Within G0W0 with the Bethe-Salpeter equation (from r2SCAN), Ca5Ge3O11 in P-1, no. 2 is found to have a calculated G0W0+BSE optical gap of 5.67 eV, a lowest direct excitonic transition energy from G₀W₀ and the Bethe–Salpeter equation of 5.67 eV and a calculated binding energy of the exciton associated with the optical gap of 0.55 eV.
Within G0W0 with the Bethe-Salpeter equation (from r2SCAN), Ca3SbBO3 in P6_3/mmc, no. 194 (remark: estimated for the indirect exciton, with the direct one at 3.42 eV) is found to have a calculated G0W0+BSE optical gap of 3.20 eV.